Computed values

crystal & symmetry & case & method & result & experiment \\
\hline
GaGeSe & R-3m & - & rVV10 & lattice parameter along the a axis 3.963 Å; lattice parameter c 33.64 Å; calculated density 4.818 g cm⁻³; average nearest-neighbor distance ⟨d$_{NN}$⟩ 2.492 Å; average distance between Ge and its 4 nearest neighbours 2.457 Å & - \\
Pb2SnS2Te & P-3m1 & -1.2% uniaxial strain along [0001] & HSE06 & lattice parameter along the a axis 4.325 Å; lattice parameter c 10.43 Å; calculated density 7.122 g cm⁻³; average nearest-neighbor distance ⟨d$_{NN}$⟩ 3.004 Å; min. Te–1NN distance 3.203 Å; first-shell Te bond distance (max.) 3.203 Å & - \\
monoclinic ZnHgCd$_{2}$Se$_{4}$ & No. 8 & (001) in-plane biaxial strain of +0.8% & HSE06 & lattice parameter along the a axis 14.28 Å; lattice parameter b 4.298 Å; lattice parameter c 7.350 Å; calculated density 6.038 g cm⁻³; average nearest-neighbor distance ⟨d$_{NN}$⟩ 2.573 Å; min. Hg–1NN distance 2.655 Å & - \\
orthorhombic Sn$_{2}$Si$_{2}$CGe$_{3}$ & No. 38 & under 4 GPa & r²SCAN & lattice parameter along the a axis 3.786 Å; lattice parameter b 7.825 Å; lattice parameter c 11.09 Å; calculated density 5.291 g cm⁻³; average nearest-neighbor distance ⟨d$_{NN}$⟩ 2.248 Å; min. Ge–1NN distance 2.310 Å & - \\
1T-HfS2 & P-3m1 & - & r²SCAN+D3(BJ) & lattice parameter along the a axis 3.629 Å; lattice parameter c 5.878 Å; calculated density 6.008 g cm⁻³; average nearest-neighbor distance ⟨d$_{NN}$⟩ 2.540 Å; min. S–1NN distance 2.540 Å; first-shell S bond distance (max.) 2.540 Å & a = 3.63 Å (1T), density 6.03 g/cm³ (hexagonal, theoretical density) \\
trigonal Ti$_{2}$Hf$_{2}$SSe$_{7}$ & No. 156 & (0001) in-plane biaxial strain of +2% & r²SCAN+D3(BJ) & lattice parameter along the a axis 3.712 Å; lattice parameter c 24.02 Å; calculated density 6.012 g cm⁻³; average nearest-neighbor distance ⟨d$_{NN}$⟩ 2.605 Å; min. S–1NN distance 2.546 Å; first-shell S bond distance (max.) 2.546 Å & - \\
rhombohedral Ag$_{3}$Na$_{3}$Sb$_{2}$ & No. 166 & -1% uniaxial strain parallel to [0001] & HSE06 & lattice parameter along the a axis 5.787 Å; lattice parameter c 21.80 Å; calculated density 5.011 g cm⁻³; average nearest-neighbor distance ⟨d$_{NN}$⟩ 2.957 Å; min. Sb–1NN distance 2.729 Å; first-shell Sb bond distance (max.) 2.729 Å & - \\
InAlN2 & P3m1 & +1.5% uniaxial strain along [0001] & PBEsol & lattice parameter along the a axis 3.295 Å; lattice parameter c 5.530 Å; calculated density 5.422 g cm⁻³; average nearest-neighbor distance ⟨d$_{NN}$⟩ 1.960 Å; min. Al–1NN distance 1.878 Å; first-shell Al bond distance (max.) 1.985 Å & - \\